{"formula": "clean (111) surface of platinum", "case": "reaction MoO2(acac)2 → MoO(acac)2* + O* (MoO2(acac)2 = bis(acetylacetonato)dioxomolybdenum), supercell area of 1.67 nm²", "xc": "r²SCAN+rVV10", "remark": "an unconfirmed saddle; its electronic state is in doubt", "transition-state Bader charge of the reacting Pt atom [e]": -0.03, "transition-state Bader charge of the reacting Mo atom [e]": 2.38, "transition-state Bader charge of the reacting O atom [e]": -0.81}